Computed values

compound & system & functional & remark & result \\
\hline
near-interface oxygen vacancy in the a-HfO$_{2}$/a-SiO$_{2}$ stack with 2 La substituted for 2 Hf next to the vacancy & 1.2 Å into the amorphous HfO2 from interface 1 & HSE06 & one site in one model; a nearby site is lower; a lower state of another sort isn't counted; this method missed its lab check & transition level above valence band of amorphous HfO2 (0/-1) 3.81 eV \\
missing O atom near the interface of amorphous HfO$_{2}$ with amorphous Al$_{2}$O$_{3}$ & 0.1 Å into the amorphous Al2O3 from interface 1 & TASK & one site in one model; one charge is only metastable; the glass itself may hold the carrier; the defect moves or rebonds away from this site; a nearby site is lower; a lower state of another sort isn't counted; a lower structure may be missing; the same calculation in HSE06 missed its lab check & transition level above valence band of amorphous HfO2 (+2/+1) 5.95 eV \\